Q: What does r2SCAN+rVV10 shifted to the HSE06 gap give for Cs3Np3ZrSe8 [R-3m]?
A: The ordinary index n_o at 589 nm (E ⊥ c) is 2.17 and the refractive index along the c axis at 589 nm is 2.31.

Task: estimate the r²SCAN result for Ba3PtGa2 [C2/c].
Answer: Fermi-level density of states g(E_F) in the presence of SOC 0.45 per eV per atom